DFT results

With r2SCAN, we obtain for Sc2PtAs (space group Amm2) a wavelength (dip in reflectance) of 720 nm and a reflectance (dip in reflectance) of 40 %.

With r2SCAN, we obtain for InHfPt2 (space group P63/mmc) a wavelength (dip in reflectance) of 600 nm and a reflectance (dip in reflectance) of 33 %.

With r2SCAN, we obtain for ordered ZnGa1.5Al0.5 (space group P21/m) a wavelength (dip in reflectance) of 720 nm and a reflectance (dip in reflectance) of 71 %.

Calculations on GaNi3Mn2 (space group P-3m1) with r2SCAN yield a wavelength (dip in reflectance) of 430 nm and a reflectance (dip in reflectance) of 38 %.